First-principles data

formula; space group; case; functional; remark; (2+/1+) thermodynamic transition level above the valence band edge [eV]; (2+/1+) thermodynamic transition level below the conduction band edge [eV]; (1+/0) thermodynamic transition level above the valence band edge [eV]; donor ionization energy (1+/0) [eV]
MgZnSe₂; P4̄m2, No. 115; Ge_Se, chemically ordered alloy; HSE06 hybrid DFT; "a charge may not be stable; the host's gap may be too narrow"; 0.85; 2.09; 1.03; 1.92